Simulation summary

At the r2SCAN+rVV10 level, polar orthorhombic (Pca21) ZrO2 with Al on 3.12% of the cation sites and V on 3.12% of the cation sites (stress-free, one quasi-random Zr30AlVO64 cell) shows a mean Born dynamical charge of Al of 3.53 e, a mean Born dynamical charge of Zr of 5.38 e, a mean Born dynamical charge of V of 5.71 e and a mean Born dynamical charge of O of -2.67 e. At the r2SCAN+rVV10 level, tetragonal P42/nmc ZrO2 with Al substituting 12.5% of the cation sites and charge-compensating vacancies on 3.12% of the O sites (in-plane lattice fixed to the polar phase's (111) plane at +2% biaxial strain, most stable orientation of this phase, one Zr28Al4O62 special quasirandom structure) (remark: the tetragonal cell is distorted, and is tetragonal only on average) shows a mean Born dynamical charge of Al of 3.21 e, a mean Born dynamical charge of Zr of 5.26 e and a mean Born dynamical charge of O of -2.58 e. At the r2SCAN+rVV10 level, aluminum and phosphorus co-doped tetragonal-phase HfO2 (P42/nmc), at 9.38% and 9.38% of cation sites, respectively (fully relaxed Hf26Al3P3O64 supercell, one special quasi-random structure) (remark: the tetragonal cell is distorted, and is tetragonal only on average; the cell is held, and may deform if free) shows a mean Born dynamical charge of Al of 3.25 e, a mean Born dynamical charge of Hf of 5.14 e, a mean Born dynamical charge of P of 4.03 e and a mean Born dynamical charge of O of -2.43 e. At the r2SCAN+rVV10 level, polar orthorhombic (Pca21) HfO2 with Al on 6.25% of the cation sites, Gd on 6.25% of the cation sites and compensating vacancies on 3.12% of the O sites (stress-free, one quasi-random Hf28Al2Gd2O62 cell) (remark: the polar phase is strongly distorted) shows a mean Born dynamical charge of Al of 3.31 e, a mean Born dynamical charge of Hf of 5.14 e, a mean Born dynamical charge of Gd of 4.00 e and a mean Born dynamical charge of O of -2.56 e.